Simulation summary

According to PBEsol on HSE06 geometries, interstitial C in β-Ga2O3 (C2/m) (charge +1, spin 1/2, about C1 symmetry, nucleus: Ga with 3 O at 1.82 to 1.86 Å and 1 C at 1.89 Å, 1.89 Å from the atom with the most spin) (remark: this charge is never the stable one; the sign means little, as η is near 1) has a C_Q(⁶⁹Ga) of -31.6 MHz.
At the binary-encounter-Bethe (BEB) theory on G0W0 levels//ωB97X-D3(BJ) level, gaseous Co(CO)2(NO)(PMe3) (name: dicarbonyl(nitrosyl)(trimethylphosphine)cobalt) (remark: not checked against measurements; spin-contaminated) shows a σ_ion (total, electron impact, 50 eV) of 23.7 Å², a σ_ion (total, electron impact, 70 eV) of 25.9 Å², a σ_ion (total, electron impact, 100 eV) of 26.1 Å², a σ_ion (total, electron impact, 200 eV) of 22.0 Å², a σ_ion (total, electron impact, 500 eV) of 13.7 Å² and a σ_ion (total, electron impact, 1000 eV) of 8.53 Å².
At the LAK on r2SCAN geometries level, an O atom (bonded to 2 In and 1 Ga; to 1 In and 2 Ga without the defect; 2.45 Å from the defect) at interstitial H (charge -1; as H on metal; nearest metals Ga at 1.5 Å, In at 2.5 Å, Ga at 2.8 Å, Ga at 2.9 Å and Ga at 3.2 Å) in amorphous oxide of In and Ga in the atomic ratio 1:5 (remark: such values missed their lab check; a learned potential made the glass; usually not the lowest form at this charge) shows a ¹⁷O C_Q of 5.56 MHz.
According to hybrid DFT (HSE06), a fluorine-for-oxygen substitution neighboring a lanthanum-for-aluminum substitution in alpha-Al₂O₃ (charge 0, spin 1/2, about C1 symmetry, nucleus: O with 4 Al at 1.86 to 2.07 Å, 2.03 Å from the atom with the most spin) (remark: this charge is never the stable one) has a ¹⁷O HFC principal value A_ii (lowest in magnitude) of -95.5 MHz, a ¹⁷O A-tensor eigenvalue of intermediate magnitude of -95.7 MHz, a ¹⁷O HFC principal value A_ii (greatest in magnitude) of -119 MHz and a core spin-polarisation contribution to A_iso(¹⁷O) of 4.52 MHz.
According to DFT (r2SCAN), a Si vacancy with added 3 H near the interface of Si2N2O on Si(001) (3.5 Å into the Si from interface 1) (remark: one site in one model; a nearby site is lower; a lower state of another sort isn't counted; a broken-symmetry spin state; an unsure charge correction; not checked against measurements) has a total detachment energy of 3 H to free atoms at unchanged charge state +2 of 11.30 eV and a total detachment energy of 3 H to free atoms at unchanged charge state -1 of 9.63 eV.
At the PBE0-D3(BJ)//ωB97X-D3(BJ) level, the gas-phase dissociative ionization e⁻ + PMe2(NEtMe) → PMe(NEtMe)⁺ + CH3 + 2 e⁻ (remark: not checked against measurements) shows an E_th (thermochemical, 0 K) of 9.06 eV.
According to B3LYP-D4/C-PCM, the fourth transition state in the aqueous cleavage of the Si-O bond of SiF3-OSiH3 (a cluster model of SiO2) by F⁻ (1 further explicit water, etchant at 1 mol/L, associative path; at this point: Si-O breaks) has an interatomic distance r(Si-O) for the bond to the departing group of 2.508 Å and an absolute value of the imaginary frequency of 44 cm⁻¹.
According to HISS, an arsenic-for-oxygen substitution in monoclinic ZrO₂ (P2₁/c, #14) (on the O site with 3 Zr neighbours at a mean 2.09 Å, net spin 1 μB at charge +2 and 0 μB at charge +1) (remark: it has rearranged away from the named sites; one charge is never the lowest (negative U); such values missed their lab check) has a vertical transition energy for radiative electron capture, initial charge state +2 of 1.87 eV and a vertical defect-to-conduction-band transition energy, initial charge +1 of 4.00 eV.
According to ωB97M-V/SMD//B3LYP-D4, the aqueous cleavage of the Ge-Si bond of Ge(SiH3)(OH)F-SiH3 (a cluster model of SiGe) by HF (3 further explicit waters, etchant at 1 mol/L, associative path) (remark: this method missed its lab check; in ωB97M-V/SMD it lies below a neighboring minimum, so is no barrier from that side) has a G(TS1) − G(separated reactants) for Ge–F bond formation with H transfer at 25 °C of 27.0 kJ/mol.
According to DFT (r2SCAN), an O atom (bonded to 3 Ga; to 2 Ga and 1 Zn without the defect; 3.03 Å from the defect) at an O vacancy (charge +2; the missing O was bonded to 2 Ga and 1 Zn; nearest metals Ga at 1.9 Å, Ga at 2.2 Å, Zn at 2.5 Å, Ga at 3.4 Å and Ga at 3.5 Å) in amorphous oxide of Ga and Zn in the atomic ratio 2:1 (remark: not checked against measurements; a learned potential made the glass; without the cell's charged background, about 0.2 eV higher per unit of positive charge; with the core hole its sign may differ) has an initial-state O 1s binding energy relative to the average for oxygen in the defect-free film of 0.17 eV and an initial-state O 1s core-level shift (CLS) from the same atom's binding energy in the pristine structure of 0.48 eV.
According to DD-r2SCAN, a rhodium-for-hafnium substitution in ordered Hf₀.₅Zr₀.₅O₂ (Pc, #7) (net spin 1 μB at charge -4 and 0 μB at charge -5, in a metastable form at charge -4) (remark: it has rearranged away from the named sites; one charge is never the lowest (negative U); the host also self-traps holes; such values missed their lab check) has a vertical transition energy for radiative hole capture, initial charge state -5 of 3.86 eV.
According to r2SCAN with half a core hole, an O atom (neighbours Ga at 1.75 Å (which has 3 O), In at 2.15 Å (5 O), In at 2.26 Å (7 O); 2.79 Å from the defect) at an O vacancy (charge +2; the missing O was bonded to 2 Ga; nearest metals Ga at 2.2 Å, Ga at 2.7 Å, Ga at 2.9 Å, In at 3.4 Å and In at 3.5 Å) in amorphous oxide of In and Ga in the atomic ratio 1:2 (1 eV broadening, energy scale calibrated to ZnO's measured peak) (remark: such values missed their lab check; a learned potential made the glass) has a photon energy at which the O K-edge absorption cross section first reaches 0.25 Mb of 531.01 eV, an E_centroid (O K-edge XAS, 528–548 eV) of 538.70 eV, an energy position of peak 1 of 5 in the O K-edge X-ray absorption near-edge structure of 532.4 eV, an O K-edge photoabsorption peak location (no. 2 of 5) of 534.3 eV, an O K-edge XANES peak position (peak 3 of 5) of 537.1 eV and an O K-edge XAS peak position (4th of 5 peaks) of 540.2 eV.
At the hybrid DFT (HSE06) level, W on Cd's site in zinc-blende CdTe (F-43m) (in its lowest form at each charge) (remark: not checked against measurements) shows a lowest principal value of the force dipole tensor at defect charge q = +1, Fermi level at the top of the valence band (positive when it dilates the crystal) of -1.8 eV, an intermediate principal value of the elastic dipole tensor (positive = expansive) for charge state +1, Fermi level at the VBM of -1.8 eV and a largest principal value of the elastic dipole tensor in charge state +1 with the Fermi level at the VBM (positive for lattice expansion) of 1.5 eV.
At the DFT (PBEsol) level, the band of the Si-C stretch of CH3 bonded to two Si (one mode per cell) at the reacting site after the step SiMe3(NMe2) → SiMe3* + NMe2* on bare beta-Si₃N₄ (0001) (1.5 nm² cell) (remark: the product may have lower forms) shows an average length of the bonds undergoing the stretching vibration of 1.940 Å.
According to hybrid DFT (HSE06), interstitial Li in 2H-MoSe2 (P63/mmc) (with the pure elements as reservoirs) (remark: a lower state may be missing; not checked against measurements) has an E_form (E_F at midgap) of -0.74 eV, a lowest-formation-energy charge state at midgap of 1 e and a defect formation energy of the +1 charge state for E_F at the valence band edge of -1.45 eV.
According to rev-vdW-DF2, an ordered monolayer of the thiol C11H24OS (R-SH → RS* + H*, R = 11-hydroxyundecyl, H* on a surface anion) on unpassivated (101̄0) face of wurtzite ZnO (4.47 molecules per nm², 3 per cell) (remark: this kind of calculation missed its lab check) has a monolayer thickness d between the uppermost atoms of the uncoated substrate and of the molecules, neglecting H of 13.7 Å.
At the G0W0@ωB97X-D3(BJ)//ωB97X-D3(BJ) level, gaseous InMe(NEt2) (name: (diethylamido)(methyl)indium) (remark: not checked against measurements) shows a BE of occupied level 19 (levels counted from the highest, degeneracies grouped) of 23.7 eV, a BE of occupied level 20 (levels counted from the highest, degeneracies grouped) of 23.9 eV, a BE of occupied level 21 (levels counted from the highest, degeneracies grouped) of 24.2 eV and a BE of occupied level 22 (levels counted from the highest, degeneracies grouped) of 26.9 eV.
According to B3LYP-D4/C-PCM with no outer waters, [Ca(C₆H₅O₂)(H₂O)₅]+ in water (pentagonal bipyramidal, singlet, ligand bound by 1 phenolic O and 1 phenolic OH, protonated at coordinated phenolic O; ligand, in any protonation state: catecholate) has an oxygen–hydrogen bond length for the most positive hydrogen of 0.970 Å, a vibrational ZPE of 563.9 kJ/mol and a number of atoms directly bonded to the calcium atom of 7.
At the ωB97X-D3(BJ) level, the reactant complex of the gas-phase protolysis HfHF3 + H2 → HfH2F2 + HF (singlet) shows a S − ΣS(free reactants) at 298 K, 1 bar of -78.9 J/(mol K) and a Hirshfeld partial charge summed over the first reactant's atoms of -0.09 e.
According to RPBE//rev-vdW-DF2, the reaction (CH3)3CNH2* → CH3C(CH2)(CH3)NH2* + H* on Ru(0001) precovered with 2.5 acac per nm² (1.59 nm² cell, acac: acetylacetonate) (remark: the clean surface's cell may differ in width) has a change in transition-state energy from the clean surface, with both energies relative to the gas of 0.70 eV.
At the r2SCAN-D4/SMD//B3LYP-D4 with 12 explicit outer waters level, the aqueous redox couple [VOF₃(H₂O)]⁻/[VF₃(OH)(H₂O)₂]⁻, written as [VOF₃(H₂O)]⁻ + H₂O + H⁺ + e⁻ ⇌ [VF₃(OH)(H₂O)₂]⁻ (remark: the method's mean absolute error on like measurements is 0.30 V) shows an E° vs SHE of -0.10 V.
At the r2SCAN+rVV10 level, the reaction Ga-O + H2O → Ga-OH + H-O of one molecule with one Ga-O bond in amorphous InGaZnO4 (at one 1.84 Å bond picked as typical, with the attacked Ga bonded to 4 O, and the leaving O to 2 Ga and 1 Zn at angles of 118° and 122° to the bond) (remark: a learned potential made the glass; other bonds change too; includes a lasting rearrangement of the glass) shows a zero-point contribution to the precursor-state energy (referenced to the gas-phase molecule and pristine glass) of 0.12 eV.
At the rev-vdW-DF2 level, one Pd atom adsorbed on Si(111) with each topmost Si atom capped by a single F (remark: the same calculation in r2SCAN+rVV10 missed its lab check on metal adatoms; the adatom is metastable, as it's lower once it enters or rearranges the surface; it lies within the top layers, so is no ordinary adatom; an idealized termination) shows an adsorption energy relative to the free atom (negative = bound) of -3.092 eV.
At the r2SCAN on HSE06 geometries level, an arsenic-for-silicon substitution neighboring a zirconium-for-silicon substitution in alpha-quartz SiO₂ (charge 0, spin 1/2, about C1 symmetry, nucleus: Zr with 5 O at 1.92 to 2.84 Å, part of the defect, 3.25 Å from the atom with the most spin) (remark: this charge is never the stable one; the isotropic part is numerically unsure by about 3 MHz; the isotropic part lacks core polarization; in a test radical the isotropic part was over 25% off the all-electron value) shows an isotropic hyperfine parameter a for zirconium-91 of -1.32 MHz.